Calculations on Sb-site I in Al2SbAs (space group P-4m2, No. 115) (atomically ordered alloy) with HSE06 yield a distance between I and its nearest neighbor Al in the +2 charge state of 2.87 Å, a displacement of I from the lattice site in charge state +2 of 0.01 Å, a distance between I and its nearest neighbor Al in the 0 charge state of 2.63 Å and a displacement of I from the lattice site in charge state 0 of 0.85 Å.
Calculations on I on P's site in InAlP2 (space group P-4m2) with HSE06 yield a distance between I and its nearest neighbor Al in the +2 charge state of 2.80 Å, a displacement of I from the lattice site in charge state +2 of 0.02 Å, a distance between I and its nearest neighbor Al in the 0 charge state of 2.78 Å and a displacement of I from the lattice site in charge state 0 of 0.25 Å.